First-principles data

According to PBEsol against the same mixture relaxed again, tetragonal YZrBi [#139] (compare: mixture) has an energy in PBEsol above the mixture of its competing phases of -8 meV per atom.

At the PBEsol against the same mixture relaxed again level, orthorhombic MnAl6 [#63] (compare: mixture) shows an energy in PBEsol above the mixture of its competing phases of -25 meV per atom.